1. SiCl$_{4}$ [I$\bar{4}$3m], external pressure of 0.5 GPa: rVV10 hole mass (harmonic mean over directions) 1.745 m_e
2. Lu$_{2}$TaNbN$_{4}$O$_{2}$ [Pm]: LAK (remark: doubtful) hole mass (harmonic mean over directions) 1.392 m_e
3. La$_{3}$InTe$_{6}$ [R3m]: rev-vdW-DF2 hole mass (harmonic mean over directions) 0.875 m_e
4. Sr$_{2}$NiWO$_{6}$ [I4/m], +2% [001] uniaxial strain: mBJ (remark: doubtful) hole mass (harmonic mean over directions) 0.818 m_e
5. γ-GaSe, ε = +1.5% along [11$\bar{2}$0], all other strain components zero: optB88-vdW hole mass (harmonic mean over directions) 0.271 m_e [experiment: GaSe (phase not stated): hole mass = 0.5 m_e (density-of-states, approximate value, p-type, Hall constant)]
6. C8H8OSe2 [P-1]: r²SCAN+D3(BJ) hole mass (harmonic mean over directions) 2.232 m_e
7. Mg2Sc2O5 [P63/mmc]: vdW-DF2 hole mass (harmonic mean over directions) 1.583 m_e
8. S$_{8}$O [Pca2$_{1}$], external pressure of 8 GPa: r²SCAN+D3(BJ) (remark: doubtful) hole mass (harmonic mean over directions) 1.125 m_e
9. gamma-MgH$_{2}$ [Pbcn], +0.8% [010] uniaxial strain: r²SCAN+D4 hole mass (harmonic mean over directions) 1.209 m_e, energy relative to the unstrained cell 0.120 meV/atom, uniaxial stress, positive in tension 0.636 GPa
10. SnBi$_{4}$S$_{7}$ [Cm], -3% [100] uniaxial strain: WC hole mass (harmonic mean over directions) 0.373 m_e
11. Zn2SnGeN4 [Pmn21], +2.25% biaxial strain in the (010) plane: GLLB-SC hole mass (harmonic mean over directions) 0.352 m_e
12. InGaS2Se [Cm]: TASK hole mass (harmonic mean over directions) 0.946 m_e
13. CHP$_{5}$O$_{3}$ [Cc]: LDA (remark: doubtful) hole mass (harmonic mean over directions) 1.449 m_e
14. Mg$_{3}$CrN$_{4}$ [C2/m]: r²SCAN (remark: doubtful) hole mass (harmonic mean over directions) 1.177 m_e
15. hexagonal CdS, +2% biaxial strain in (10$\bar{1}$0), no Poisson relaxation: GGA-PBEsol hole mass (harmonic mean over directions) 0.312 m_e, energy relative to the unstrained cell 7.123 meV/atom, mean in-plane stress, positive in tension 2.514 GPa [experiment: unstrained CdS (P63mc): hole mass = 0.8 m_e (300 K)]
16. Sc2GeO5 [C2/c]: r²SCAN (remark: doubtful) hole mass (harmonic mean over directions) 2.812 m_e
17. C5FeSe5 [C2/c]: EV93 hole mass (harmonic mean over directions) 1.387 m_e
18. NaIn3P2Te2 [P-4m2]: WC (remark: doubtful: the gap is so narrow that the bands may be inverted) hole mass (harmonic mean over directions) 0.799 m_e
19. KAlSTe [I2$_{1}$2$_{1}$2$_{1}$], constrained to the AgAlSTe lattice: GGA-PBEsol hole mass (harmonic mean over directions) 1.104 m_e
20. SrCaTiO4 [Cmcm], on the lattice of SrCaGeO4: r²SCAN (remark: doubtful) hole mass (harmonic mean over directions) 1.386 m_e
21. TiSnPtS$_{6}$ [R3], +2% biaxial strain in (0001), no Poisson relaxation: TASK hole mass (harmonic mean over directions) 1.225 m_e
22. Ca$_{4}$Sn$_{2}$S$_{3}$O$_{5}$ [Pm], +1% biaxial strain in (001), no Poisson relaxation: WC (remark: doubtful) hole mass (harmonic mean over directions) 0.767 m_e
23. rhombohedral KNbO$_{3}$ [R3m], -3% equibiaxial strain in (11$\bar{2}$0): r²SCAN+D3(BJ) (remark: doubtful) hole mass (harmonic mean over directions) 1.483 m_e
24. Be$_{2}$Ag$_{4}$SiGeS$_{8}$ [Amm2]: GGA-PBEsol (remark: doubtful) hole mass (harmonic mean over directions) 0.439 m_e